Relaxed structures from a DFT study of interstitial H near the interface of Al2O3 on Ge(001)

They can include metastable forms and reference structures, such as a clean host or a free molecule. Learned potentials proposed many of the starting structures, and made any amorphous part.

A periodic cell (Al104Ge192H9O180, charge -1), relaxed in HSE06:
485
Lattice="11.3521 11.3521 0 -11.3521 11.3521 0 0.9681 0.4424 29.8057" pbc="T T T"
O 8.527 8.703 0.08
O -2.755 8.759 0.113
Ge 2.516 13.399 0.349
Ge 4.433 15.668 0.371
Ge 4.951 10.445 0.481
Ge -6.321 10.527 0.453
Ge -9.295 13.29 0.533
Ge -6.969 15.567 0.497
Ge -3.87 12.751 0.692
Ge 7.393 12.751 0.693
Ge -0.767 4.835 0.758
Ge 1.06 6.518 0.824
Ge -3.843 7.468 0.823
Ge -0.697 16.107 0.776
Ge 1.083 17.852 0.783
Ge -3.869 18.742 0.821
Ge -1.414 9.738 0.894
Ge -1.477 21.027 0.863
H 1.762 11.776 1.557
Ge 0.461 14.213 1.823
Ge -8.011 11.619 1.897
Ge -5.372 14.265 1.928
Ge 5.859 14.257 1.875
Ge 3.097 17.079 1.935
Ge 0.297 3.002 1.951
Ge 3.063 5.714 1.978
Ge 5.852 8.72 2.023
Ge -5.485 8.783 2.013
Ge -2.547 5.788 2.098
Ge 0.233 8.418 2.119
Ge 3.198 11.266 2.053
Ge -2.471 17.132 2.081
Ge 0.248 19.786 2.059
Ge -2.54 11.427 2.211
Ge 8.752 11.393 2.16
Ge -9.605 10.084 3.221
Ge -4.08 4.335 3.344
Ge -6.88 7.233 3.328
Ge -1.088 1.51 3.386
Ge 4.481 7.182 3.381
Ge -0.992 12.901 3.373
Ge 4.494 12.866 3.417
Ge 1.752 15.613 3.414
Ge -3.982 15.709 3.38
Ge 1.75 4.279 3.488
Ge 1.768 9.83 3.463
Ge 7.332 9.984 3.548
Ge -6.724 12.918 3.494
Ge -1.21 7.169 3.621
Ge -3.989 10.005 3.552
Ge -1.17 18.548 3.607
Ge -2.588 2.934 4.772
Ge -5.425 5.817 4.781
Ge -8.266 8.656 4.768
Ge -11 11.449 4.782
Ge 0.365 11.409 4.801
Ge -2.515 14.267 4.787
Ge -5.393 17.136 4.803
Ge 0.326 17.061 4.842
Ge 0.288 5.703 4.89
Ge 3.109 8.481 4.946
Ge -5.367 11.469 4.92
Ge 5.912 11.458 4.871
Ge -8.191 14.265 4.917
Ge 3.133 14.269 4.891
Ge -2.586 8.618 4.987
Ge -2.584 19.969 4.968
Ge -6.834 10.031 6.243
Ge -1.124 15.685 6.247
Ge 4.55 15.733 6.244
Ge 1.693 18.56 6.227
Ge -1.166 4.309 6.256
Ge 1.677 7.104 6.349
Ge -4.02 7.169 6.306
Ge 4.524 10.001 6.272
Ge -1.1 10.06 6.279
Ge -9.626 12.839 6.288
Ge 1.73 12.829 6.286
Ge -3.921 12.887 6.285
Ge 7.376 12.867 6.25
Ge -6.783 15.725 6.279
Ge -4.001 18.519 6.311
Ge -1.104 21.418 6.256
Ge 0.268 2.916 7.68
Ge 3.136 5.73 7.739
Ge -2.557 5.75 7.684
Ge -5.425 8.625 7.689
Ge 0.269 8.598 7.705
Ge 5.946 8.616 7.706
Ge -8.212 11.427 7.705
Ge 3.14 11.42 7.708
Ge -2.517 11.463 7.712
Ge 8.817 11.471 7.682
Ge -5.366 14.297 7.693
Ge 0.282 14.272 7.674
Ge 5.968 14.308 7.671
Ge -2.535 17.101 7.681
Ge 3.127 17.148 7.66
Ge 0.278 19.964 7.674
Ge 1.693 4.321 9.13
Ge -1.157 7.179 9.127
Ge 4.53 7.203 9.115
Ge -3.975 10.038 9.103
Ge 1.698 10.02 9.097
Ge 7.388 10.039 9.104
Ge -6.791 12.864 9.115
Ge -1.116 12.886 9.128
Ge 4.56 12.868 9.105
Ge 10.219 12.877 9.121
Ge -3.94 15.7 9.108
Ge 1.702 15.717 9.084
Ge 7.397 15.694 9.103
Ge -1.142 18.543 9.113
Ge 4.521 18.561 9.098
Ge 1.696 21.375 9.088
Ge -2.579 8.611 10.545
Ge 3.093 8.609 10.516
Ge 8.787 8.615 10.542
Ge 0.318 11.464 10.509
Ge -8.26 14.235 10.545
Ge -2.546 14.287 10.55
Ge 3.093 14.263 10.514
Ge 8.799 14.287 10.545
Ge -5.362 17.144 10.479
Ge 0.302 17.137 10.542
Ge 5.979 17.148 10.469
Ge 3.089 19.963 10.51
Ge 0.311 22.814 10.504
Ge 0.295 5.777 10.554
Ge -5.348 11.479 10.558
Ge 6.006 11.486 10.551
Ge 4.559 4.361 11.829
Ge 4.558 15.718 11.825
Ge -6.849 10.049 11.881
Ge -1.132 10.086 11.885
Ge 4.506 10.054 11.878
Ge 10.223 10.086 11.89
Ge 1.68 1.481 12.022
Ge -1.102 4.317 11.957
Ge -4.014 7.184 11.966
Ge 1.689 7.24 11.988
Ge 7.347 7.188 11.965
Ge -3.918 12.884 12.026
Ge 1.687 12.852 12.005
Ge 7.432 12.885 12.025
Ge -1.094 15.676 11.951
Ge 1.69 18.595 11.986
Ge 3.175 5.747 13.265
Ge -2.521 5.756 13.331
Ge -5.495 8.639 13.316
Ge 5.86 8.642 13.312
Ge -5.416 14.375 13.322
Ge 5.935 14.378 13.32
Ge -2.515 17.111 13.33
Ge 3.176 17.102 13.264
Ge 0.263 8.752 13.363
Ge -8.217 11.397 13.411
Ge 3.137 11.41 13.401
Ge -2.404 11.483 13.427
Ge 8.948 11.485 13.428
Ge 0.266 20.103 13.366
Ge 0.203 2.847 13.47
Ge 0.208 14.205 13.465
Ge -4.013 10.077 14.606
Ge 7.338 10.079 14.605
Ge 1.794 4.296 14.654
Ge -1.175 7.297 14.691
Ge -6.711 12.83 14.729
Ge 4.642 12.833 14.728
Ge 1.797 15.651 14.654
Ge -1.174 18.65 14.694
Ge 4.471 7.181 14.762
Ge -3.891 15.662 14.782
Ge 7.459 15.66 14.786
Ge 4.47 18.532 14.765
Ge 1.639 10.137 14.924
Ge 1.638 21.483 14.932
Ge -1.229 12.965 15.143
Ge 10.118 12.964 15.15
Ge 0.41 5.881 15.839
Ge 0.411 17.233 15.839
Ge -5.085 6.044 16.003
Ge 6.265 6.043 16.002
Ge -2.808 8.57 16.041
Ge 8.541 8.571 16.039
Ge -4.91 11.835 15.986
Ge 6.439 11.833 15.986
Ge -8.253 14.129 16.117
Ge 3.101 14.132 16.117
Ge 2.779 8.345 16.16
Ge 2.78 19.695 16.164
Ge -3.426 13.816 16.386
Ge 7.918 13.814 16.393
Ge 0.569 0.431 16.572
Ge 0.572 11.786 16.573
O -3.898 7.239 16.681
O 7.449 7.241 16.68
O 1.497 7.055 16.824
O 1.496 18.407 16.826
H -0.308 5.202 17.02
H -0.307 16.55 17.019
O 1.764 1.899 17.099
O 1.765 13.255 17.099
O -2.251 9.484 17.386
O 9.093 9.489 17.383
H -5.427 11.47 17.363
H 5.917 11.466 17.361
O -4.967 14.494 17.379
O 6.38 14.489 17.381
O -7.758 9.105 17.47
O 3.591 9.105 17.468
O 3.581 3.534 17.651
O 5.781 5.839 17.726
O 3.582 14.889 17.651
O 5.785 17.193 17.728
O 0.352 10.995 18.085
O -2.641 13.68 18.054
O 8.703 13.673 18.062
O 0.348 22.343 18.083
O -4.869 9.151 18.206
O 6.475 9.152 18.208
Al -6.103 15.567 18.403
Al 5.249 15.571 18.404
Al 6.598 7.348 18.547
Al 1.839 3.146 18.578
Al 0.987 6.753 18.588
Al -4.751 7.348 18.552
Al 1.842 14.502 18.579
Al 0.985 18.105 18.588
Al -6.563 9.175 18.69
Al 4.782 9.17 18.693
O 1.687 5.087 18.806
O 1.688 16.441 18.805
O 0.056 3.061 18.983
Al -2.997 9.362 18.993
Al 8.351 9.364 18.991
Al -4.298 13.761 18.977
Al 7.046 13.756 18.985
O 0.059 14.414 18.984
O 1.259 8.323 19.18
O -5.557 12.616 19.203
O 5.788 12.609 19.208
O 1.255 19.673 19.184
O -0.602 6.202 19.332
O -0.606 17.553 19.326
O -3.209 7.57 19.394
Al 0.346 9.778 19.384
O -3.212 18.922 19.385
Al 0.341 21.129 19.382
Al -1.484 13.575 19.541
Al 9.863 13.574 19.542
O -6.289 7.681 19.579
O 5.059 7.674 19.578
O -4.756 15.292 19.736
O 6.592 15.293 19.731
O 4.362 4.771 19.828
O -1.286 9.159 19.837
O 4.364 16.138 19.826
O -1.292 20.51 19.833
O -6.891 10.402 19.914
O 4.455 10.388 19.927
Al -0.153 4.576 20.033
O -3.632 10.655 20.043
O 7.714 10.654 20.044
Al -0.154 15.93 20.031
O 2.488 3.013 20.228
Al -5.316 11.288 20.208
Al 6.029 11.28 20.212
O 2.494 14.37 20.228
Al 2.706 4.926 20.329
Al -1.559 7.434 20.331
O -3.236 13.24 20.339
Al 2.708 16.283 20.33
Al -1.57 18.783 20.323
O 8.106 13.241 20.352
O -1.08 12.057 20.561
O 10.265 12.054 20.555
O -1.587 3.736 20.679
O 1.361 10.695 20.696
O -1.59 15.093 20.677
O 1.362 22.055 20.686
O 2.953 6.575 21.08
Al -8.25 10.492 21.075
Al 3.1 10.477 21.093
Al -5.736 15.777 21.139
Al 5.623 15.791 21.136
O 2.951 17.936 21.077
O 1.061 4.964 21.277
Al 4.523 7.5 21.269
Al -2.803 11.669 21.346
O 1.06 16.323 21.271
Al 4.523 18.856 21.269
Al 8.54 11.668 21.351
Al 11.625 11.798 21.648
Al -2.954 14.475 21.6
Al 8.406 14.472 21.611
O 5.645 6.124 21.697
O -0.179 7.375 21.717
Al 0.278 11.798 21.656
O 5.659 17.492 21.693
O -0.198 18.725 21.71
O -2.567 6.989 21.82
O -2.589 18.331 21.809
Al 2.723 2.397 21.877
Al 1.397 6.607 21.926
Al 2.733 13.752 21.876
Al 1.388 17.968 21.913
O -7.835 9.009 21.988
O 3.51 8.992 22.01
O -5.077 11.533 21.977
O 6.268 11.517 21.982
O -7.893 12.016 22.002
O 3.457 12.011 22.005
O -5.091 8.528 22.096
O 6.236 8.507 22.109
O -6.793 14.653 22.065
O 4.563 14.67 22.057
O 0.975 1.894 22.326
Al -4.273 6.994 22.275
Al 7.064 6.975 22.282
O 0.982 13.249 22.324
O -4.099 15.569 22.331
O 7.267 15.585 22.32
O -2.552 13.028 22.565
O 8.821 13.025 22.573
O -2.841 10.346 22.669
O 8.495 10.336 22.666
Al -6.433 11.97 23.045
Al 4.913 11.954 23.05
Al -1.329 18.462 23.045
Al -1.305 7.115 23.057
Al -4.581 9.878 23.102
Al 6.756 9.863 23.108
O 11.282 10.891 23.148
O -0.065 10.903 23.164
O 2.572 3.258 23.501
O 2.585 14.607 23.497
O 1.716 6.692 23.585
O 1.709 18.054 23.57
Al -7.49 9.102 23.741
Al 3.848 9.073 23.77
O -6.227 10.398 23.849
Al -7.06 14.814 23.813
Al 4.307 14.821 23.808
O -3.948 6.458 23.944
Al 9.765 10.254 23.945
O 5.11 10.379 23.853
O -3.972 17.79 23.949
Al -1.58 10.26 23.961
Al 0.896 2.698 24.056
Al 0.907 14.046 24.051
Al -4.25 15.937 24.094
Al 7.122 15.954 24.083
O -0.964 5.797 24.229
O -1.328 8.472 24.174
O -0.989 17.147 24.209
O -1.362 19.819 24.159
O -6.528 13.184 24.308
Al -2.49 13.188 24.277
O 4.856 13.191 24.286
Al 8.88 13.195 24.288
O 4.462 18.977 24.316
O -1.041 2.902 24.41
O 4.421 7.6 24.395
O -1.064 14.242 24.4
O 7.392 14.137 24.53
O -6.06 16.128 24.525
O 5.314 16.144 24.509
O -8.753 10.048 24.627
O 2.59 10.031 24.648
Al 1.058 10.943 24.578
O -3.985 14.112 24.552
Al 1.047 22.277 24.564
Al 0.776 5.936 24.733
Al 0.755 17.294 24.704
O -4.202 9.133 24.824
O 7.119 9.109 24.832
O -2.314 11.569 24.981
O 9.043 11.562 24.966
O 1.313 1.245 25.061
O 1.321 12.61 25.074
O 0.826 15.605 25.148
O 0.861 4.251 25.194
Al -1.4 4.401 25.383
Al 4.881 6.341 25.445
Al -3.687 7.486 25.363
Al 7.619 7.459 25.373
Al -1.415 15.744 25.36
Al 4.916 17.737 25.386
O -3.177 4.722 25.648
O -0.113 10.083 25.596
O -3.197 16.058 25.649
O -0.137 21.423 25.573
Al -0.613 8.29 25.943
Al -0.667 19.629 25.916
Al -6.171 12.825 26.05
Al 5.206 12.821 26.027
O 0.672 7.001 26.14
O 6.599 11.718 26.141
O 0.641 18.387 26.087
O -4.765 11.739 26.16
Al -4.924 9.987 26.257
Al 6.411 9.971 26.267
Al -4.038 14.583 26.308
Al 7.334 14.595 26.289
O -4.999 6.904 26.444
O -2.289 7.676 26.405
Al -8.101 10.178 26.357
Al 3.242 10.177 26.377
O 3.739 11.958 26.416
O -2.328 18.991 26.396
O 6.32 6.877 26.474
O -7.634 11.956 26.469
O 2.74 14.515 26.599
O 3.714 17.331 26.605
O 2.739 3.111 26.692
O 3.749 5.883 26.729
Al -2.938 11.681 26.713
Al 8.407 11.656 26.689
Al -9.244 12.804 26.777
Al 2.17 12.842 26.808
O 8.548 13.481 26.817
O -5.675 14.324 26.809
O 5.713 14.309 26.784
O -6.471 9.609 26.921
O -2.827 13.492 26.882
Al 0.881 15.203 26.926
Al 0.892 3.846 26.973
O -0.916 4.056 27.049
O 2.749 8.528 26.98
O 4.87 9.626 26.959
O -0.924 15.395 27.021
O 2.731 19.914 26.956
O -9.672 10.991 27.217
O 1.721 11.011 27.249
Al 2.095 18.257 27.221
Al 2.133 6.856 27.282
O -3.427 9.987 27.31
O 7.908 9.957 27.313
Al -0.096 21.917 27.429
O 0.562 2.174 27.499
Al -0.049 10.601 27.457
O 0.596 13.546 27.514
Al 3.379 15.839 27.494
Al 3.424 4.37 27.643
O 9.972 11.729 27.571
O -1.352 11.751 27.57
O -0.668 20.26 27.635
O -0.618 8.938 27.663
Al -1.209 13.632 27.762
Al 10.118 13.614 27.758
O 1.704 16.523 27.756
O 1.748 5.109 27.878
Al -2.346 8.713 27.935
Al 8.961 8.654 27.939
Al 6.357 6.83 28.285
Al -4.904 6.861 28.254
Al 3.864 19.961 28.414
Al 3.841 8.639 28.457
O -3.336 7.556 28.895
H 5.553 10.419 28.906
H -5.774 10.459 28.907
O 2.75 12.802 28.876
O -5.152 16.554 28.895
O 6.495 16.617 28.933
O 2.514 18.692 28.944
O -3.381 18.807 28.895
O 2.512 7.345 28.992
O -6.129 7.749 29.011
Al -9.229 11.028 28.985
Al 2.178 11.158 29.025
O -8.783 12.707 29.004
O 5.21 7.8 29.064
O 4.022 15.442 29.108
H -0.377 4.967 29.195
H -0.326 16.36 29.198
O 0.458 10.854 29.331
O 0.412 22.106 29.294
O 3.937 3.76 29.382
O -8.044 9.929 29.43
O -1.786 13.94 29.413
O 9.49 13.898 29.392
O 3.274 9.958 29.466
O -4.046 12.073 29.712
O 7.181 12.06 29.781
